{"formula": "GeSb2SeTe3", "sg": "R3m", "case": "sheet, 1 layer", "xc": "optB88-vdW", "remark": "doubtful", "ionization energy [eV]": 5.48}
{"formula": "orthorhombic SnBa2", "sg": "Pnma", "case": "(010) facet, 11.1 Å film", "xc": "HSE", "ionization energy [eV]": 2.52}
{"formula": "Pt2S2SeTe", "sg": "P3m1", "case": "sheet, 1 layer", "xc": "GGA-PBE", "remark": "doubtful", "ionization energy [eV]": 5.50}
{"formula": "delafossite CuLaO2", "case": "(11-20) facet, 7.6 Å film", "xc": "PBE+U+D3(BJ)", "ionization energy [eV]": 3.81}
{"formula": "trigonal ordered GaTe0.5Se0.5", "sg": "P3m1", "case": "sheet, 4 layers", "xc": "revPBE+D3(BJ)", "ionization energy [eV]": 4.46}
{"formula": "1T-SnSSe", "case": "sheet, 2 layers", "xc": "r²SCAN", "remark": "doubtful", "ionization energy [eV]": 6.64}
{"formula": "wurtzite SiC", "case": "(10-10) facet, 8.0 Å film, hydrogen-capped", "xc": "r2SCAN+D4", "ionization energy [eV]": 5.16}
{"formula": "NaSrP", "sg": "P-62m", "case": "(10-10) surface, 6.7 Å film", "xc": "GGA-PBE", "ionization energy [eV]": 2.82}
{"formula": "YAlO3", "sg": "R-3c", "case": "(11-20) surface, 10.5 Å film", "xc": "GGA-PBE", "ionization energy [eV]": 6.53}
{"formula": "rhombohedral ordered PbSe0.2Te0.8", "sg": "R-3m", "case": "(11-20) facet, 9.0 Å film", "xc": "GGA-PBEsol", "ionization energy [eV]": 4.76}
{"formula": "LaNbO4", "sg": "I41/a", "case": "(001) surface, 14.7 Å film", "xc": "GGA-PBE", "ionization energy [eV]": 6.92}
{"formula": "tetragonal ordered CdS0.6Te0.4", "sg": "I-4m2", "case": "(100) facet, 4.4 Å film", "xc": "PBE+D4", "ionization energy [eV]": 5.24}
{"formula": "alpha-Sn", "sg": "Fd-3m", "case": "(111) facet, 11.3 Å film, hydrogen-capped", "xc": "GGA-PBEsol", "ionization energy [eV]": 4.56}
{"formula": "Pb2SSe", "sg": "R3m", "case": "(11-20) surface, 8.4 Å film", "xc": "GGA-PBEsol", "ionization energy [eV]": 4.61}
{"formula": "Li2TaNbO6", "sg": "R-3", "case": "(11-20) surface, 5.2 Å film", "xc": "GGA-PBEsol", "ionization energy [eV]": 6.92}
{"formula": "tetragonal ordered Ge0.5Si0.5O2", "sg": "P-421m", "case": "(100) facet, 4.3 Å film", "xc": "PBEsol+D3", "ionization energy [eV]": 8.68}
{"formula": "LiCaP", "sg": "P-62m", "case": "(10-10) surface, 6.0 Å film", "xc": "GGA-PBEsol", "ionization energy [eV]": 3.08}
{"formula": "InS", "sg": "P63/mmc", "case": "sheet, 1 layer", "xc": "LDA", "ionization energy [eV]": 6.60}
{"formula": "rhombohedral CdPbSSe", "sg": "R3m", "case": "(11-20) facet, 4.2 Å film", "xc": "HSE", "ionization energy [eV]": 5.65}
{"formula": "monoclinic ordered Sb2Se1.5Te1.5", "sg": "P2/m", "case": "sheet, 2 layers", "xc": "HSE03", "ionization energy [eV]": 5.08}
{"formula": "Al2CaSi2", "case": "(11-20) film, about 8 Å thick, with Mg for the outermost Ca", "xc": "optB88-vdW", "ionization energy [eV]": 4.52}
{"formula": "Bi2O2Se", "sg": "I4/mmm", "case": "(100) surface, 3.9 Å film", "xc": "GGA-PBEsol", "ionization energy [eV]": 5.02, "expt.": "Bi2O2Se (I4/mmm): ionisation energy = 5.1 eV (n-type, valence band level)"}
{"formula": "rhombohedral ordered Si0.5Ge0.5", "sg": "R-3m", "case": "(0001) facet, 12.9 Å film, hydrogen-capped", "xc": "r²SCAN", "ionization energy [eV]": 4.79}
{"formula": "CdZn3O4", "sg": "Cm", "case": "(010) surface, 6.6 Å film", "xc": "GGA-PBEsol", "ionization energy [eV]": 6.01}